DFT results

* adsorbed RhCl(PF3)2 on Rh(211): detailed balance with unit sticking on r2SCAN+rVV10//rev-vdW-DF2 (remark: the same calculation in rev-vdW-DF2 missed its lab check on binding energies; a bond is so stretched that an adsorbate may be little more than its pieces; some starts fell apart, so it may be short-lived; the slab's lower magnetic state isn't used) log10 k_des(200 °C) in s⁻¹ -32.8, log10 k_des(300 °C) in s⁻¹ -24.1, log10 k_des(400 °C) in s⁻¹ -17.9